formula & space group & theory & remark & result \\
\hline
Sn2Ni2Y & #12 & r2SCAN & - & elastic stiffness constant C44 49.7 GPa; elastic stiffness constant C55 38.2 GPa; elastic stiffness constant C66 25.1 GPa; elastic stiffness constant C15 -4.8 GPa; elastic stiffness constant C25 3.6 GPa; elastic stiffness constant C35 -14.6 GPa \\
Hf5C4O & #12 & r2SCAN & - & elastic stiffness constant C46 -2.1 GPa \\
FeSi2O6 & C2/c & r2SCAN+U+rVV10 & - & elastic stiffness constant C46 -1.2 GPa \\
BaYSn2 & P4/mmm & r2SCAN & elastically unstable & elastic stiffness constant C11 47.1 GPa; elastic stiffness constant C12 63.1 GPa; elastic stiffness constant C13 18.3 GPa; elastic stiffness constant C33 87.6 GPa; elastic stiffness constant C44 19.9 GPa; elastic stiffness constant C66 14.9 GPa \\
CuRh6Mg & #12 & r2SCAN & - & elastic stiffness constant C11 356 GPa; elastic stiffness constant C12 177 GPa; elastic stiffness constant C13 131 GPa; elastic stiffness constant C22 309 GPa; elastic stiffness constant C23 183 GPa; elastic stiffness constant C33 348 GPa \\
SnPTe3 & #7 & r2SCAN+rVV10 & - & elastic stiffness constant C46 -1.4 GPa \\
ZrLaF7 & #4 & r2SCAN & - & elastic stiffness constant C11 76.2 GPa; elastic stiffness constant C12 46.7 GPa; elastic stiffness constant C13 24.6 GPa; elastic stiffness constant C22 49.9 GPa; elastic stiffness constant C23 15.3 GPa; elastic stiffness constant C33 109 GPa \\
CrBiSe2 & #166 & r2SCAN+rVV10 & - & elastic stiffness constant C11 103 GPa; elastic stiffness constant C12 42.3 GPa; elastic stiffness constant C13 33.4 GPa; elastic stiffness constant C33 204 GPa; elastic stiffness constant C44 6.0 GPa; elastic stiffness constant C14 1.8 GPa \\
AuCaF6 & #2 & r2SCAN & - & elastic stiffness constant C45 0.8 GPa; elastic stiffness constant C46 -3.2 GPa; elastic stiffness constant C56 -9.4 GPa \\
Rh3Ca2P2 & #12 & r2SCAN & - & elastic stiffness constant C46 -0.1 GPa \\
ordered Co3Ge0.5Si0.5 & #123 & r2SCAN & - & elastic stiffness constant C11 355 GPa; elastic stiffness constant C12 92.7 GPa; elastic stiffness constant C13 165 GPa; elastic stiffness constant C33 265 GPa; elastic stiffness constant C44 138 GPa; elastic stiffness constant C66 56.6 GPa \\
SnIn2Pd3Sc3 & #38 & r2SCAN & - & elastic stiffness constant C44 51.3 GPa; elastic stiffness constant C55 56.2 GPa; elastic stiffness constant C66 54.9 GPa \\